Calculated properties

With r2SCAN meta-GGA, we obtain for Sr3LaMg8 in R3m an average atomic basin volume of strontium from Bader analysis of 24.2 Å³, an average atomic basin volume of lanthanum from Bader analysis of 34.5 Å³ and an average atomic basin volume of magnesium from Bader analysis of 32.5 Å³.
With r2SCAN meta-GGA, we obtain for Ca<sub>3</sub>Si<sub>4</sub>Zn<sub>4</sub> in #71 an ε<sub>2</sub> at 3 eV excluding the intraband (Drude) term of 19 and an ε<sub>2</sub> at 5 eV excluding the intraband (Drude) term of 7.7.